| formula | symmetry | theory | remark | lowest zone-center optical phonon frequency (negative if imaginary) [cm⁻¹] |
|---|---|---|---|---|
| Bi4Sn | I4/mmm | PET-OMAD-S (machine-learned potential) | - | 34.12 |
| Pd<sub>2</sub>Au<sub>3</sub>In<sub>2</sub>Sn<sub>3</sub> | P2/m, no. 10 | PET-OMat-S (machine-learned potential) | doubtful: it relaxed to a cell whose proportions differ from the given one's by over 8% | 12.99 |
| PtCoAl4 | P4/mmm | LDA | - | 104.9 |
| InGaN2 | P3m1 | GFN1-xTB (tight binding) | - | 51.91 |